Simulation summary

Within MS-B86bl, the (110) surface of Au3InSb2 [I4/mmm] (11.2 Å film) is found to have a density of states within about 0.2 eV of the Fermi energy of 0.456 states/eV per atom.
The (001) surface of NpSe [Fm-3m] (11.4 Å film) was studied in LDA (remark: doubtful: it includes the strain energy of another functional's geometry), where its surface energy per unit area equals 1.02 J/m².
A neutral vacant Cu site (site 1 of 2) in monoclinic Pt2Cu3 [C2/m] (30-atom host supercell) was studied in HSEsol, where its density of states within about 0.4 eV of the Fermi energy equals 0.357 states/eV per atom.
A sheet of TlGeF2Br [P21/m] (3 layers) was studied in rVV10 (remark: doubtful: the cell may not be fully relaxed), where its EA equals 3.34 eV.